{"compound": "hexagonal 2H-WSe2 (P63/mmc) with Se sites 2.08% occupied by Cl (6.7×10²⁰ dopants/cm³)", "system": "bulk layered crystal, periodic array of neutral dopants, at the undoped r2SCAN+rVV10 lattice, no spin-orbit coupling", "method": "HSE06 on r²SCAN+rVV10 geometries", "remark": "this method missed its lab check", "computed energy gap change of the dopant-free host with an equal number of excess electrons in a homogeneous neutralizing background [eV]": -0.016}
{"compound": "monoclinic ZrO2", "space_group": "P21/c", "system": "Ge on Zr's site next to Y on Zr's site, charge 0, spin 1/2, about C1 symmetry, nucleus: O with 3 Zr at 2.05 to 2.17 Å, 2.74 Å from the atom with the most spin", "method": "hybrid DFT (HSE06)", "remark": "a lower, rearranged state exists", "¹⁷O isotropic hyperfine coupling constant [MHz]": -2.77, "anisotropic part b of the ¹⁷O hyperfine interaction (A∥ = a_iso + 2b) [MHz]": -3.10, "¹⁷O nuclear quadrupole coupling e²Qq/h [MHz]": -0.63, "EFG asymmetry parameter η": 0.87, "N↑ − N↓ in the atom's Voronoi cell [electrons]": 0.016, "p-orbital spin population in the atom's PAW sphere [electrons]": 0.015}
{"compound": "gallium(III) arsenide (GaAs)", "system": "H at an interstitial site complexed with B substituting for Ga (H(i)–B(Ga)), charge 0, spin 1/2, about C3v symmetry, nucleus: H with 1 B at 1.23 Å, part of the defect, 2.02 Å from the atom with the most spin", "method": "hybrid DFT (HSE06)", "A_iso(¹H) [MHz]": 38.6, "electron–nuclear dipolar coupling A_dip of ¹H (A∥ = A_iso + 2A_dip) [MHz]": 21.3, "N↑ − N↓ in the atom's Voronoi cell [electrons]": 0.121, "s-projected spin magnetization within the atom's PAW sphere [electrons]": 0.011, "p-orbital spin population in the atom's PAW sphere [electrons]": 0.011}
{"compound": "a-GaZnO (Ga:Zn = 1:1)", "system": "O atom (neighbours Ga at 1.83 Å (which has 4 O), Ga at 1.84 Å (4 O), Zn at 1.97 Å (3 O); 3.55 Å from the defect) at an O vacancy with one H 2.8 Å away (charge -1; as H on metal; the missing O was bonded to 2 Ga and 1 Zn; the metals nearest to the vacant site are Ga at 1.5 Å, Zn at 1.9 Å, Ga at 2.1 Å, Zn at 3.3 Å and Ga at 3.4 Å)", "method": "LAK ΔSCF on r²SCAN geometries", "remark": "not checked against measurements; a learned potential made the glass; metals trap two of the electrons; without the cell's charged background, about 0.2 eV higher per unit of positive charge", "ΔE_B(O 1s) with respect to the pristine-film O average [eV]": 0.01}
{"compound": "monoclinic HfO2", "space_group": "P21/c", "system": "Nb on Hf's site next to interstitial F, charge +1, spin 1/2, about C1 symmetry, nucleus: Nb with 7 O at 1.90 to 2.28 Å, part of the defect, 3.88 Å from the atom with the most spin", "method": "r²SCAN on HSE06 geometries", "N↑ − N↓ in the atom's Voronoi cell [electrons]": 0.000}
{"compound": "reaction Rh(CH2CHCH2)* → Rh* + CH2CHCH2* on Al/Rh-terminated RhAl(110) precovered with 3.0 Cl per nm²", "system": "1.01 nm² cell", "method": "RPBE//rev-vdW-DF2", "remark": "DFT didn't follow the whole path", "reverse barrier referenced to the products adsorbed separately [eV]": 0.93, "transition-state energy relative to that on the clean surface, both referenced to the gas phase [eV]": 0.05}
{"compound": "ring-opening reaction of cyclo[CCHCHCHCH]* to adsorbed CHCHCHCHC over Pt(111)", "method": "RPBE//rev-vdW-DF2", "E_TS − E_IS, with the adsorbed reactant as initial state [eV]": 1.21}
{"compound": "SiH2Cl2 on the N(CH3)2-modified NbSi2(10-12) slab (silicon termination, initial N(CH3)2 surface density 3.9 per nm²)", "system": "1.53 nm² cell", "method": "rev-vdW-DF2", "remark": "this method missed its lab check on clean surfaces; an adsorbed state may be short-lived; it may split as it lands", "adsorption energy ΔE_ads (exothermic negative) [eV]": -0.36}